Crystal	Symmetry	Functional	Result
ZrBaN2	P4/nmm	G0W0 with the Wannier-Mott model (from r2SCAN)	energy of the lowest-lying direct excitonic state at the G₀W₀+BSE level 2.13 eV
Al3AgS5	P1	G0W0 with the Bethe-Salpeter equation (from r2SCAN)	energy of the lowest-lying direct excitonic state at the G₀W₀+BSE level 4.12 eV; computed electron–hole binding energy counted in the optical gap E_opt 0.29 eV
CaBa2B6O12	R-3m	G0W0 with the Bethe-Salpeter equation (from r2SCAN)	energy of the lowest-lying direct excitonic state at the G₀W₀+BSE level 7.21 eV; computed electron–hole binding energy counted in the optical gap E_opt 0.98 eV
calcite-type AlBO3	-	G0W0 with the Bethe-Salpeter equation (from r2SCAN)	energy of the lowest-lying direct excitonic state at the G₀W₀+BSE level 8.27 eV; computed electron–hole binding energy counted in the optical gap E_opt 1.30 eV
WInO3F3	R3	G0W0 with the Bethe-Salpeter equation (from r2SCAN)	energy of the lowest-lying direct excitonic state at the G₀W₀+BSE level 4.53 eV; computed electron–hole binding energy counted in the optical gap E_opt 2.30 eV
AlSeCl	Pnma	G0W0 with the Bethe-Salpeter equation (from r2SCAN)	energy of the lowest-lying direct excitonic state at the G₀W₀+BSE level 5.33 eV; computed electron–hole binding energy counted in the optical gap E_opt 0.54 eV
NaSrP	P-62m	G0W0 with the Wannier-Mott model (from r2SCAN)	energy of the lowest-lying direct excitonic state at the G₀W₀+BSE level 2.43 eV
InRbBr2	Pnma	G0W0 with the Bethe-Salpeter equation (from r2SCAN)	energy of the lowest-lying direct excitonic state at the G₀W₀+BSE level 4.33 eV; computed electron–hole binding energy counted in the optical gap E_opt 0.61 eV
MoBeZn2N4	I-4	G0W0 with the Bethe-Salpeter equation (from r2SCAN)	energy of the lowest-lying direct excitonic state at the G₀W₀+BSE level 3.18 eV; computed electron–hole binding energy counted in the optical gap E_opt 0.20 eV
dolomite-type MgCdC2O6	R-3	G0W0 with the Bethe-Salpeter equation (from r2SCAN)	energy of the lowest-lying direct excitonic state at the G₀W₀+BSE level 6.07 eV; computed electron–hole binding energy counted in the optical gap E_opt 1.64 eV
orthorhombic TlI	-	G0W0 with the Wannier-Mott model (from r2SCAN)	energy of the lowest-lying direct excitonic state at the G₀W₀+BSE level 3.21 eV
GaLiS2	Pna21	G0W0 with the Wannier-Mott model (from r2SCAN)	energy of the lowest-lying direct excitonic state at the G₀W₀+BSE level 4.75 eV